At the DFT (PBE) level, C₃Hf₂NZr₂ in R3m, rhombohedral (under uniaxial strain of -0.75% in the [0001] direction) shows a strain averaged over the two transverse directions of 0.156 %.
According to RPBE, GeNi₂PdSi₄ in Pm, monoclinic has a theoretical Eg of 0.00 eV.